DFT results

formula & space group & method & remark & result & measured \\
\hline
Hf3Zr2Ge3 & Cmcm & DFT-r2SCAN & - & formation energy -0.80 eV per atom & - \\
FeThBr6 (iron thorium bromide) & P1, no. 1 & r2SCAN+U+rVV10 & the magnetic order is undecided & largest atomic moment 3.64 μB; magnetisation 0.00 T; lead of parallel spins over the best other order 0.0 meV per magnetic atom & - \\
Sr2Sc6O3 (strontium scandium oxide) & I4/mmm, no. 139 & DFT-r2SCAN & - & magnetic moment 0.00 μB per atom & - \\
barium bromate & Fdd2, no. 43 & DFT-r2SCAN & - & formation energy -0.74 eV per atom & Ba(BrO3)2 (phase not stated): formation enthalpy = -752.66 kJ/mol (298 K) \\
PrNi2Ge2 (praseodymium nickel germanide) & P4/nmm, no. 129 & DFT-PBE & - & density 7.85 g/cm³; energy above competing phases -56 meV/atom; states at Fermi level 0.65 per eV per atom & - \\
Pd2GaSn intermetallic & Pmc21, no. 26 & DFT-r2SCAN & - & magnetic moment 0.00 μB per atom & - \\
SrAuSb & P63/mmc & DFT-r2SCAN & - & density 7.96 g/cm³; energy above competing phases -132 meV/atom; cohesive energy 3.59 eV/atom; states at Fermi level 0.02 per eV per atom & - \\
Y2FeMoO7 (yttrium iron molybdenum oxide) & Imma, no. 74 & r2SCAN+U & - & density 5.55 g/cm³; energy above competing phases 37 meV/atom & - \\